{"formula": "LaFeSn3", "sg": "No. 107", "case": "(100) surface, film thickness 9.3 Å", "xc": "r2SCAN", "calculated energy band gap [eV]": 0.00}
{"formula": "WRuNiSi3", "sg": "No. 160", "case": "(11-20) surface, film thickness 3.9 Å", "xc": "BEEF-vdW", "calculated energy band gap [eV]": 0.00}
{"formula": "RbNaSe", "sg": "No. 129", "xc": "PET-OMAD-S (machine-learned potential)", "remark": "without LO-TO splitting", "highest Γ-point phonon frequency [cm-1]": 195}
{"formula": "Ga3Al2PAs4", "sg": "No. 8", "case": "(010) surface, film thickness 6.0 Å", "xc": "WC", "calculated energy band gap [eV]": 0.37}
{"formula": "GaAlB2P4", "sg": "No. 8", "case": "(010) surface, film thickness 8.7 Å", "xc": "vdW-DF-cx", "ionization potential (IP) [eV]": 5.50}
{"formula": "SrSi6", "sg": "No. 63", "case": "Al_Si (site 2 of 3), 1-in-36 replacement", "xc": "LDA", "remark": "doubtful: it includes the strain energy of another functional's geometry", "ΔE_sub [eV]": -0.07}
{"formula": "RbAlSe2", "sg": "Ama2", "xc": "PBEsol", "atomic volume [Å³ per atom]": 34.7}
{"formula": "MgNbCo2", "sg": "No. 225", "case": "(110) surface, film thickness 10.6 Å", "xc": "HSE06", "calculated energy band gap [eV]": 0.00}
{"formula": "NiAs-type PdTe", "case": "Br_Te, 1-in-16 replacement", "xc": "r2SCAN+rVV10", "density of electronic states g(E) within roughly 0.4 eV on either side of the Fermi level [states/eV per atom]": 0.519}
{"formula": "Ti2TaNbCo12", "sg": "No. 123", "xc": "MGGAC", "density of electronic states g(E) within roughly 0.4 eV on either side of the Fermi level [states/eV per atom]": 0.774}
{"formula": "HfTiNi2Cu2In2", "sg": "No. 115", "case": "Ti_Hf^0, 32-atom simulation cell", "xc": "PBEsol", "density of electronic states g(E) within roughly 0.4 eV on either side of the Fermi level [states/eV per atom]": 0.503}
{"formula": "RbTl3I4", "sg": "No. 65", "case": "O_i^0, relative to the pure elements, supercell of 32 atoms", "xc": "LDA", "remark": "doubtful: it includes the strain energy of another functional's geometry", "E_form [eV]": 0.40}
{"formula": "hP16-WB3", "sg": "P63/mmc", "case": "neutral W vacancy (site 2 of 2), 48-atom cell", "xc": "HSE06", "density of electronic states g(E) within roughly 0.4 eV on either side of the Fermi level [states/eV per atom]": 0.097}
{"formula": "Pt6Ga8Ge", "sg": "R-3", "case": "(0001) surface, 10.5 Å film", "xc": "PBEsol", "remark": "doubtful", "density of electronic states g(E) within roughly 0.2 eV on either side of the Fermi level [states/eV per atom]": 0.326}
{"formula": "CaNiGe", "sg": "No. 129", "case": "(100) surface, film thickness 10.3 Å", "xc": "r2SCAN", "density of electronic states g(E) within roughly 0.2 eV on either side of the Fermi level [states/eV per atom]": 0.765}
{"formula": "GdCrO3", "sg": "Pnma", "case": "F substituting for O (4-fold site), 1 in 24", "xc": "r2SCAN", "remark": "not the ground state", "net magnetic moment of the simulation cell (spin only) [μB]": 81, "largest local spin magnetic moment μ_spin [μB]": 6.934}
{"formula": "FrMnBr3", "sg": "No. 194", "xc": "PBEsol", "remark": "not the ground state", "formation energy from the elements [eV per atom]": -1.31}
{"formula": "ZrFe4Si2", "sg": "No. 136", "case": "(001) surface, film thickness 3.7 Å", "xc": "r2SCAN", "average nearest-neighbour interatomic distance [Å]": 2.476, "film thickness (nucleus to nucleus) [Å]": 2.389, "minimum distance between any two atoms [Å]": 2.386}
{"formula": "Ca5Ge3", "sg": "No. 140", "case": "Si_Ge (8-fold site), 1-in-12 replacement", "xc": "AM05", "density of electronic states g(E) within roughly 0.4 eV on either side of the Fermi level [states/eV per atom]": 0.529}
{"formula": "Y3CTe", "sg": "Cmcm", "case": "Hf substituting for Y (14-fold site), 1 in 18", "xc": "rev-vdW-DF2", "density of electronic states g(E) within roughly 0.4 eV on either side of the Fermi level [states/eV per atom]": 0.728}
{"formula": "Hf3Ti2S4Se6", "sg": "No. 8", "case": "sheet, 1 monolayer", "xc": "r2SCAN", "EA [eV]": 5.43}
{"formula": "SrMg2F6", "sg": "No. 162", "case": "(10-11) surface, film thickness 13.6 Å", "xc": "r2SCAN", "ionization potential (IP) [eV]": 8.49}
{"formula": "LaPd2Al4Si", "sg": "No. 129", "case": "Ga_Si, 1-in-4 replacement", "xc": "PET-OMAD-S (machine-learned potential)", "ΔE_sub [eV]": 0.34}
{"formula": "Fe2Pt4Ni5", "sg": "No. 12", "case": "Vac_Pt^0 (next to 1 Fe, 7 Ni and 4 Pt), relative to the pure elements, supercell of 33 atoms", "xc": "r2SCAN", "E_form [eV]": 1.62}